Simulation summary

Formula & System & Functional & new Zn-Br bond length in the product [Å] \\
\hline
clean (101̄0) face of ZnO in the wurtzite structure & etch step *Zn + *OH + HBr(g) → *Zn-Br + H2O(g) (HBr turning OH into H2O; once the site has reacted with 1 HBr), 1.34 nm² supercell & r2SCAN+rVV10 & 2.46 \\